Calculated properties

## Mg₅Cu₃ [Cmmm, No. 65]
r2SCAN meta-GGA results
V/N: 16.7 Å³ per atom

## SbInSe₂ [R3m, No. 160], keeping the AlInSe₂ lattice
DFT (PBEsol) results
remark: without LO-TO splitting
top zone-centre optical mode: 186 1/cm

## Ta₃Mo₅ [Im-3m, No. 229]
DFT (PBEsol) results
remark: without LO-TO splitting
top zone-centre optical mode: 250 1/cm

## BaSrAsSbO6 [Cm]
HSE06 hybrid DFT results
formation energy from the elements: -1.99 eV/atom

## In₂B₃N₅ [I-4m2, No. 119], 2 GPa
DFT (PBEsol) results
remark: without LO-TO splitting
top zone-centre optical mode: 1027 1/cm

## Al₃P₂As [Imm2, No. 44], (001) in-plane biaxial strain of +1.6%
r2SCAN meta-GGA results
longest Al–neighbour distance in the first coordination sphere: 2.466 Å
(001) out-of-plane strain: -1.579 %

## CsClF₆ [R-3, No. 148]
vdW-DF3-opt1 results
calculated minimum vertical band gap: 3.422 eV

## InAl₄PSb₄ [I-4, No. 82]
PET-MAD-S 1.6 (machine-learned potential) results
formation energy from the elements: -0.31 eV/atom